Simulation summary

Al4O3(AsO4)2 [P-1] by HSE => calculated Eg 4.82 eV
AcWN3 [R3c] by HSE => calculated Eg 1.81 eV
PmAlO3 [R-3c] by HSE (remark: 4f levels left out) => calculated Eg 6.04 eV
CoMnV5N7 [P3m1], no spin by r²SCAN => enthalpy of formation -0.95 eV per atom
Sr6Ag3Te8 [R-3m] by r²SCAN => enthalpy of formation -1.05 eV per atom
MgTi2CN2 [P-3m1] by r²SCAN => enthalpy of formation -1.34 eV per atom
Sr2LaAl3Sn2O12 [I41/acd] by r2SCAN+rVV10 => calculated density 5.36 g/cc, decomposition energy (negative if stable) 20 meV per atom, atomisation energy per atom 6.05 eV per atom
YHf2N3 [P-3m1] by r²SCAN => rigidity modulus 169 GPa, elastic modulus 412 GPa
Ba4Nb6O13 [I4/mmm] by r²SCAN => rigidity modulus 85 GPa, elastic modulus 216 GPa
KAu3Pb6 [P21/m], (10-1) surface by RPBE (remark: relaxed again to a volume 9% larger than its try's) => energy of hydrogen adsorption with the revised Perdew–Burke–Ernzerhof (RPBE) functional 0.53 eV, energy of oxygen adsorption with the revised Perdew–Burke–Ernzerhof (RPBE) functional 0.94 eV, RPBE adsorption energy difference E_ads(H) − E_ads(O) -0.40 eV
La2BiO2 [Cmce] by HSE06 with spin-orbit coupling => calculated Eg 0.39 eV
Mg10Ni3O16(10-1) [Cm], no spin by r²SCAN => surface energy per unit area 1.12 J/m^2